compound & space group & case & theory & remark & result \\
\hline
hafnon (hafnium orthosilicate) & - & Si_{Hf}–Si_{Hf} pair, global-minimum configuration found for each charge state & HSE & the supercell may bias an open shell's anisotropy; not checked against measurements & slope of the formation energy with tensile biaxial strain in the (001) plane (charge +1, Fermi level at the valence band top) -117 meV/%; slope of the formation energy with tensile strain under uniaxial stress along [100] (charge +1, Fermi level at the valence band top, minimum over orientations) -60 meV/%; slope of the formation energy with tensile strain under uniaxial stress along [100] (charge +1, Fermi level at the valence band top, maximum over orientations) -51 meV/% \\
C-type yttrium(III) oxide & - & N_{O}–Hf_{Y} pair, global-minimum configuration found for each charge state & HSE & the supercell may bias an open shell's anisotropy; not checked against measurements & slope of the formation energy with tensile biaxial strain in the (001) plane (charge +1, Fermi level at the valence band top, minimum over orientations) 45 meV/%; slope of the formation energy with tensile biaxial strain in the (001) plane (charge +1, Fermi level at the valence band top, maximum over orientations) 51 meV/%; slope of the formation energy with tensile strain under uniaxial stress along [110] (charge +1, Fermi level at the valence band top, minimum over orientations) 0 meV/%; slope of the formation energy with tensile strain under uniaxial stress along [110] (charge +1, Fermi level at the valence band top, maximum over orientations) 36 meV/% \\
β-Ga2O3 & C2/m & Ti on Ga's site next to Zn on Ga's site, in its lowest form at each charge & HSE & the supercell may bias an open shell's anisotropy; not checked against measurements & slope of the formation energy with tensile biaxial strain in the (001) plane (charge -1, Fermi level at the valence band top) -105 meV/%; slope of the formation energy with tensile strain under uniaxial stress along [100] (charge -1, Fermi level at the valence band top) -19 meV/% \\
alpha-quartz silicon dioxide & - & Ge_{Si}–C_{O} pair, global-minimum configuration found for each charge state & HSE & the supercell may bias an open shell's anisotropy; not checked against measurements & slope of the formation energy with tensile biaxial strain in the (001) plane (charge 0) -53 meV/%; slope of the formation energy with tensile strain under uniaxial stress along [100] (charge 0, minimum over orientations) -57 meV/%; slope of the formation energy with tensile strain under uniaxial stress along [100] (charge 0, maximum over orientations) -6 meV/% \\
m-zirconium oxide & - & vanadium dopant on a Zr site, global-minimum configuration found for each charge state & r²SCAN & the supercell may bias an open shell's anisotropy; not checked against measurements & slope of the formation energy with tensile biaxial strain in the (001) plane (charge -1, Fermi level at the valence band top) 35 meV/%; slope of the formation energy with tensile strain under uniaxial stress along [100] (charge -1, Fermi level at the valence band top) -27 meV/% \\
disilicon dinitride oxide & Cmc21 & Al_{Si}–Al_{Si} pair, global-minimum configuration found for each charge state & r²SCAN & the supercell may bias an open shell's anisotropy; not checked against measurements & slope of the formation energy with tensile biaxial strain in the (001) plane (charge 0) -179 meV/%; slope of the formation energy with tensile strain under uniaxial stress along [100] (charge 0) -104 meV/% \\
monoclinic hafnium dioxide & - & W_{Hf}–Ca_{Hf} pair, global-minimum configuration found for each charge state & r²SCAN & the supercell may bias an open shell's anisotropy; not checked against measurements & slope of the formation energy with tensile biaxial strain in the (001) plane (charge -1, Fermi level at the valence band top) -91 meV/%; slope of the formation energy with tensile strain under uniaxial stress along [100] (charge -1, Fermi level at the valence band top) -67 meV/% \\
hafnium zirconate & Pc & Ti_{Hf}–Sr_{Hf} pair, ordered alloy, lowest-energy configuration for each charge state & DD-r²SCAN & the pair may not be bound; the supercell may bias an open shell's anisotropy; not checked against measurements & slope of the formation energy with tensile biaxial strain in the (001) plane (charge -4, Fermi level at the valence band top) -263 meV/%; slope of the formation energy with tensile strain under uniaxial stress along [100] (charge -4, Fermi level at the valence band top) 1 meV/% \\
alpha-Al2O3 & R-3c & C on O's site next to F on O's site, in its lowest form at each charge & HSE & the supercell may bias an open shell's anisotropy; not checked against measurements & slope of the formation energy with tensile biaxial strain in the (001) plane (charge 0) -178 meV/%; slope of the formation energy with tensile strain under uniaxial stress along [100] (charge 0, minimum over orientations) -73 meV/%; slope of the formation energy with tensile strain under uniaxial stress along [100] (charge 0, maximum over orientations) -49 meV/% \\
MgO & Fm-3m & N on O's site next to Na on Mg's site, in its lowest form at each charge & DD-r²SCAN & the supercell may bias an open shell's anisotropy; not checked against measurements & slope of the formation energy with tensile biaxial strain in the (001) plane (charge -1, Fermi level at the valence band top, minimum over orientations) -139 meV/%; slope of the formation energy with tensile biaxial strain in the (001) plane (charge -1, Fermi level at the valence band top, maximum over orientations) -128 meV/%; slope of the formation energy with tensile strain under uniaxial stress along [110] (charge -1, Fermi level at the valence band top, minimum over orientations) -65 meV/%; slope of the formation energy with tensile strain under uniaxial stress along [110] (charge -1, Fermi level at the valence band top, maximum over orientations) -60 meV/% \\
rhombohedral perovskite lanthanum aluminum oxide & - & N_{O}–Mg_{Al} pair, global-minimum configuration found for each charge state & HSE & rough, as the host's stress is far from linear; the supercell may bias an open shell's anisotropy; not checked against measurements & slope of the formation energy with tensile biaxial strain in the (001) plane (charge +3, Fermi level at the valence band top) -244 meV/%; slope of the formation energy with tensile strain under uniaxial stress along [100] (charge +3, Fermi level at the valence band top, minimum over orientations) -181 meV/%; slope of the formation energy with tensile strain under uniaxial stress along [100] (charge +3, Fermi level at the valence band top, maximum over orientations) 163 meV/% \\
hexagonal lanthanum(III) oxide & P-3m1 & N_{O}–Ge_{La} pair, global-minimum configuration found for each charge state & DD-r²SCAN & the supercell may bias an open shell's anisotropy; not checked against measurements & slope of the formation energy with tensile biaxial strain in the (001) plane (charge +3, Fermi level at the valence band top) 117 meV/%; slope of the formation energy with tensile strain under uniaxial stress along [100] (charge +3, Fermi level at the valence band top, minimum over orientations) -60 meV/%; slope of the formation energy with tensile strain under uniaxial stress along [100] (charge +3, Fermi level at the valence band top, maximum over orientations) 84 meV/% \\
rutile stannic oxide & - & Os_{Sn} defect, global-minimum configuration found for each charge state & DD-r²SCAN & the supercell may bias an open shell's anisotropy; not checked against measurements & slope of the formation energy with tensile biaxial strain in the (001) plane (charge 0) 87 meV/%; slope of the formation energy with tensile strain under uniaxial stress along [100] (charge 0) 17 meV/% \\
beta-trisilicon tetranitride & - & C_{Si}–C_{N} pair, global-minimum configuration found for each charge state & HSE & the supercell may bias an open shell's anisotropy; not checked against measurements & slope of the formation energy with tensile biaxial strain in the (001) plane (charge 0) 116 meV/%; slope of the formation energy with tensile strain under uniaxial stress along [100] (charge 0, minimum over orientations) 11 meV/%; slope of the formation energy with tensile strain under uniaxial stress along [100] (charge 0, maximum over orientations) 51 meV/% \\
bixbyite In2O3 & Ia-3 & Mo on In's site next to Zn on In's site, in its lowest form at each charge & r²SCAN & the supercell may bias an open shell's anisotropy; not checked against measurements & slope of the formation energy with tensile biaxial strain in the (001) plane (charge +1, Fermi level at the valence band top, minimum over orientations) 53 meV/%; slope of the formation energy with tensile biaxial strain in the (001) plane (charge +1, Fermi level at the valence band top, maximum over orientations) 82 meV/%; slope of the formation energy with tensile strain under uniaxial stress along [110] (charge +1, Fermi level at the valence band top, minimum over orientations) 7 meV/%; slope of the formation energy with tensile strain under uniaxial stress along [110] (charge +1, Fermi level at the valence band top, maximum over orientations) 40 meV/% \\